With r²SCAN, we obtain for Ca₂H₆Mg (P3̄m1) an electron effective mass of 0.51 m_e.
With r2SCAN+U, we obtain for Ac₂FeO₈Pu (P1̄) an electron effective mass of 2.90 m_e.
Calculations on C8H7NO4S (P-1) with r2SCAN+rVV10 yield an electron effective mass of 5.60 m_e.
With r2SCAN+rVV10, we obtain for Bi₂S₄Sn (R3̄m) an electron effective mass of 0.27 m_e.
With r²SCAN, we obtain for HgKLiS₂ (I4̄m2) an electron effective mass of 0.25 m_e.
With r2SCAN+rVV10, we obtain for NaP₂Se₆V (C2) an electron effective mass of 2.80 m_e.
With r²SCAN, we obtain for C₃S₃Sc₂Y₄ (C2/c) an electron effective mass of 0.31 m_e.
Calculations on C₁₂H₇FO₃ (P1̄) with r2SCAN+rVV10 yield an electron effective mass of 5.20 m_e.